crystal	symmetry	case	theory	remark	static k value
ScAlN2	R3m	-	PBEsol	-	11
In₂YAlN₄	Cm	-	PBE	doubtful	13
AlCl₃	C2/m	biaxial ε_∥ = -1.2%, (001) plane	PBE+D3(BJ)	-	6
ordered AlP₀.₅As₀.₅	Pmn2₁	in the unit cell of Ga₂PAs	PBEsol	-	11
Cd4ZnSe5	Imm2	-	PBE	doubtful	12
HfSiC2	P63mc	+0.5% biaxial strain in the (0001) plane	PBE	doubtful	16
CuP2	P21/c	-	r2SCAN	doubtful	15
ordered Ga₀.₅Al₀.₅P	Cm	biaxial ε_∥ = +0.8%, (001) plane	PBEsol	-	12